Computed values

MoF* + * → Mo* + F* on Si-terminated Mo3Si(110), with * a surface site by r2SCAN+rVV10//rev-vdW-DF2 (remark: the same calculation in rev-vdW-DF2 missed its lab check; the saddle has no imaginary mode on a rigid slab; an earlier saddle may be higher) → activation barrier from the adsorbed reactant 1.11 eV
dissociation of adsorbed MoCl into adsorbed Mo and Cl on Mo(110) with 14.3 preadsorbed Si atoms per nm², 1.12 nm² cell by RPBE//rev-vdW-DF2 (remark: the surface itself rearranges; the barrier may be too high, as the path starts above the reactants' lowest state) → activation barrier from the adsorbed reactant 0.68 eV, reverse activation barrier from the separately adsorbed products 0.46 eV
reaction Pt(acac)2* → Pt(CH3C(O)CHC(CH2)O)(acac)* + H* on Si-terminated PtSi(011) (axes b < a < c), acac: acetylacetonate by RPBE//rev-vdW-DF2 → activation barrier from the adsorbed reactant 1.63 eV, energy of the transition state relative to the gas-phase reactant 1.22 eV
reaction Al(EtCp)I2* → Al(EtCp)I* + I* on Al/Co-terminated CoAl(110) by RPBE//rev-vdW-DF2 (remark: a bond is so stretched that an adsorbate may be little more than its pieces; the barrier may be far too high, as the path may not begin at the reactant's lowest pose) → activation barrier from the adsorbed reactant 0.87 eV
the reaction SiH2OCH(CH2N(CH3)2)(CH3)* → SiHOCH(CH2N(CH3)2)(CH3)* + H* on Cu(111) by RPBE//rev-vdW-DF2 → activation barrier from the adsorbed reactant 0.17 eV
splitting of chemisorbed HCHO into adsorbed HCO and a hydrogen adatom on Si-terminated MoSi2(112) with the tetragonal structure by optB88-vdW//rev-vdW-DF2 (remark: the same calculation in rev-vdW-DF2 missed its lab check) → activation barrier from the adsorbed reactant 1.23 eV, energy of the transition state relative to the gas-phase reactant -0.59 eV
bond scission in SiBr3Cl* yielding SiBr3* + Cl* on Si-terminated TiSi(210) (axes chosen so that b < c < a) by r2SCAN+rVV10//rev-vdW-DF2 (remark: the same calculation in rev-vdW-DF2 missed its lab check; the path may rise further; only an estimate, as no saddle converged) → activation barrier from the adsorbed reactant 0.23 eV, energy of the transition state relative to the gas-phase reactant -0.52 eV
ring opening of adsorbed cyclo[C(C)CCHCHCH] to adsorbed CCHCHCHCC on the mixed Al/Ni-terminated NiAl(110) surface by RPBE//rev-vdW-DF2 → activation barrier from the adsorbed reactant 0.50 eV